DFT results

- L12 Pt3In (Pm-3m): SG4 density of states N(E) averaged over approximately E_F ± 0.2 eV 0.745 states/eV per atom, average v_F 3.963 10⁵ m/s
- GeSi₆C (P3m1), (0001) biaxial strain, ε_∥ = +1.5%, ε_⊥ = 0: r2SCAN density of states N(E) averaged over approximately E_F ± 0.2 eV 0.055 states/eV per atom, ΔE vs. the undeformed cell 5.986 meV/atom, average of the two in-plane principal stresses (tension taken as positive) 3.463 GPa
- WMo₃ (Immm), constrained to the TiMo₃ lattice: r2SCAN density of states N(E) averaged over approximately E_F ± 0.2 eV 0.508 states/eV per atom, average v_F 7.455 10⁵ m/s, direction-averaged Drude plasma frequency 8.027 eV, bulk resistivity × MFP, directional mean 7.055 10⁻¹⁶ Ω m²
- In₃SbSe₂ (I4/mmm): PBEsol density of states N(E) averaged over approximately E_F ± 0.2 eV 0.332 states/eV per atom, Voigt–Reuss–Hill shear modulus 25.64 GPa, E_VRH 67.04 GPa, c11 87.69 GPa, c12 51.38 GPa, c13 28.30 GPa